DFT results

At the PBEsol ΔSCF on HSE06 geometries level, a Si atom (bonded to 3 Si at 2.35 to 2.37 Å and 1 Ge at 2.39 Å; 3.9 Å from the defect's centre; 7.3 Å into the Si0.75Ge0.25 from the Si0.75Ge0.25/SiO2 interface at the channel's upper face) at a Si vacancy (charge 0; spin moment 2 μB; 7.3 Å into the Si0.75Ge0.25 from the Si0.75Ge0.25/SiO2 interface at the channel's upper face) in a stack of HfO2/SiO2 on s-Si0.75Ge0.25(001) (pseudomorphic to Si) (remark: atoms' shifts narrowly missed their lab check; one small model of the interface; the alloy is an ordered stand-in; the frozen core made Si's shifts 12% too large in test molecules) shows an initial-state part of the Si 2p shift (relative to the mean line inside the Si0.75Ge0.25 without the defect) of -0.10 eV and a final-state (screening) part of the Si 2p shift (relative to the mean line inside the Si0.75Ge0.25 without the defect) of -0.05 eV.
At the PBEsol ΔSCF on HSE06 geometries level, a Si atom (bonded to 3 Si at 2.34 to 2.40 Å; 3.5 Å from the defect's centre; 7.6 Å into the Si from the interface) at a Si vacancy (charge -1; spin moment 1 μB; 7.7 Å into the Si from the interface) in a stack of SiO2 on Si(001) under 1.5% biaxial compression (remark: atoms' shifts narrowly missed their lab check; one small model of the interface; the frozen core made Si's shifts 12% too large in test molecules; not converged with the cell's size) shows an initial-state part of the Si 2p shift (relative to the mean line inside the Si without the defect) of -0.44 eV.